First-principles data

According to r2SCAN meta-GGA, Sr2LaF8 [Immm] has an average on-site force constant of Sr of 120 N/m, an average on-site force constant of La of 152 N/m and an average on-site force constant of F of 73 N/m.
According to r2SCAN meta-GGA, CaIn2O4 [Pnma] has an average on-site force constant of Ca of 113 N/m, an average on-site force constant of In of 273 N/m and an average on-site force constant of O of 167 N/m.
According to r2SCAN meta-GGA, Rb2Li14Pb3O14 [Immm] has an average on-site force constant of Rb of 35 N/m, an average on-site force constant of Li of 87 N/m, an average on-site force constant of Pb of 355 N/m and an average on-site force constant of O of 149 N/m.
At the r2SCAN meta-GGA level, K2ZrO3 [Pnma] shows an average on-site force constant of K of 43 N/m, an average on-site force constant of Zr of 471 N/m and an average on-site force constant of O of 168 N/m.
At the r2SCAN+rVV10 level, C4H12O14P2Zn [P-1] shows an average on-site force constant of Zn of 148 N/m, an average on-site force constant of H of 229 N/m, an average on-site force constant of C of 870 N/m, an average on-site force constant of P of 1060 N/m and an average on-site force constant of O of 462 N/m.
At the r2SCAN meta-GGA level, ZnAlF5·2H2O [Imma] shows an average on-site force constant of Zn of 171 N/m, an average on-site force constant of Al of 383 N/m, an average on-site force constant of O of 604 N/m, an average on-site force constant of H of 277 N/m and an average on-site force constant of F of 145 N/m.
According to r2SCAN meta-GGA, AgInS2 [R-3m] has an average on-site force constant of Ag of 85 N/m, an average on-site force constant of In of 124 N/m and an average on-site force constant of S of 137 N/m.
According to r2SCAN+U, CoVO3 [P-1] has an average on-site force constant of Co of 170 N/m, an average on-site force constant of V of 371 N/m and an average on-site force constant of O of 211 N/m.
According to r2SCAN+rVV10, ordered Sr0.8Ca0.2Te [I4/mmm] has an average on-site force constant of Sr of 68 N/m, an average on-site force constant of Ca of 47 N/m and an average on-site force constant of Te of 67 N/m.
According to r2SCAN+rVV10, Ca3Mg2Cu2Sb4 [P-3m1] has an average on-site force constant of Ca of 58 N/m, an average on-site force constant of Mg of 84 N/m, an average on-site force constant of Cu of 63 N/m and an average on-site force constant of Sb of 110 N/m.
According to r2SCAN meta-GGA, Cd4ZnS5 [R3m] has an average on-site force constant of Cd of 100 N/m, an average on-site force constant of Zn of 79 N/m and an average on-site force constant of S of 129 N/m.
According to r2SCAN meta-GGA, CuAlSe2 [R3m] has an average on-site force constant of Cu of 75 N/m, an average on-site force constant of Al of 144 N/m and an average on-site force constant of Se of 142 N/m.
According to r2SCAN+rVV10, Sc2GeBr2 [R-3m] has an average on-site force constant of Sc of 114 N/m, an average on-site force constant of Ge of 146 N/m and an average on-site force constant of Br of 64 N/m.
According to r2SCAN+rVV10, InS [R3m] has an average on-site force constant of In of 141 N/m and an average on-site force constant of S of 126 N/m.
According to r2SCAN meta-GGA, SmNiIn [P-62m] has an average on-site force constant of Sm of 88 N/m, an average on-site force constant of Ni of 60 N/m and an average on-site force constant of In of 97 N/m.
According to r2SCAN+rVV10, LiAl2(OH)6Cl [P63/mcm] has an average on-site force constant of Li of 65 N/m, an average on-site force constant of Al of 371 N/m, an average on-site force constant of O of 460 N/m, an average on-site force constant of H of 272 N/m and an average on-site force constant of Cl of 37 N/m.
At the r2SCAN meta-GGA level, NiCoCr4S8 [F-43m] shows an average on-site force constant of Ni of 124 N/m, an average on-site force constant of Co of 145 N/m, an average on-site force constant of Cr of 188 N/m and an average on-site force constant of S of 155 N/m.
According to r2SCAN meta-GGA, CaN2 [I4/mmm] has an average on-site force constant of Ca of 96 N/m and an average on-site force constant of N of 328 N/m.
According to r2SCAN meta-GGA, c-BP has an average on-site force constant of B of 318 N/m and an average on-site force constant of P of 371 N/m.
According to r2SCAN meta-GGA, InHfTaO6 [P-31c] has an average on-site force constant of In of 198 N/m, an average on-site force constant of Hf of 381 N/m, an average on-site force constant of Ta of 496 N/m and an average on-site force constant of O of 220 N/m.
According to r2SCAN+U, MnO(SO4) [Pnma] has an average on-site force constant of Mn of 421 N/m, an average on-site force constant of S of 1140 N/m and an average on-site force constant of O of 348 N/m.
According to r2SCAN meta-GGA, BaSn2 [P-3m1] has an average on-site force constant of Ba of 51 N/m and an average on-site force constant of Sn of 89 N/m.
At the r2SCAN+rVV10 level, Cs2GeCl6 [Fm-3m] shows an average on-site force constant of Cs of 33 N/m, an average on-site force constant of Ge of 213 N/m and an average on-site force constant of Cl of 76 N/m.
According to r2SCAN meta-GGA, HgZnS2 [Pmc21] has an average on-site force constant of Hg of 71 N/m, an average on-site force constant of Zn of 102 N/m and an average on-site force constant of S of 131 N/m.
According to r2SCAN+rVV10, HfGeS4 [Cmc2_1] has an average on-site force constant of Hf of 251 N/m, an average on-site force constant of Ge of 178 N/m and an average on-site force constant of S of 150 N/m.
According to r2SCAN meta-GGA, A15 V3Si [Pm-3n] has an average on-site force constant of V of 142 N/m and an average on-site force constant of Si of 172 N/m.
At the r2SCAN meta-GGA level, InF3 [R-3c] shows an average on-site force constant of In of 345 N/m and an average on-site force constant of F of 124 N/m.
According to r2SCAN meta-GGA, type-a KCuF3 has an average on-site force constant of K of 38 N/m, an average on-site force constant of Cu of 247 N/m and an average on-site force constant of F of 92 N/m.
At the r2SCAN meta-GGA level, Mg2Cr3VS8 [R-3m] shows an average on-site force constant of Mg of 113 N/m, an average on-site force constant of Cr of 186 N/m, an average on-site force constant of V of 161 N/m and an average on-site force constant of S of 143 N/m.
According to r2SCAN meta-GGA, Rb2NbF6 [P-3m1] has an average on-site force constant of Rb of 35 N/m, an average on-site force constant of Nb of 532 N/m and an average on-site force constant of F of 100 N/m.
According to r2SCAN meta-GGA, SrMg2WN4 [Pmn2_1] has an average on-site force constant of Sr of 132 N/m, an average on-site force constant of Mg of 151 N/m, an average on-site force constant of W of 807 N/m and an average on-site force constant of N of 267 N/m.
At the r2SCAN meta-GGA level, Na3RhH6 [Pnma] shows an average on-site force constant of Na of 40 N/m, an average on-site force constant of Rh of 462 N/m and an average on-site force constant of H of 83 N/m.